According to r²SCAN, In at an Si lattice site, negative Frank partial (vacancy type), in cubic silicon (space group Fd-3m) (Burgers vector 1/3⟨111⟩, line along ⟨110⟩, fault plane (111), core structure: 5/7 ring, with every atom fourfold, one defect per 15.4 Å of line) has a shortest interatomic distance to In at the core in charge state +1 of 2.56 Å, a Löwdin charge on In at the dislocation core in charge state +1 of 0.19 e, a lowest-energy site to core center distance (q = +1) of 2.1 Å and a ΔV/V (Voronoi) of its most favorable site in the clean core (q = +1) of 5.8 %.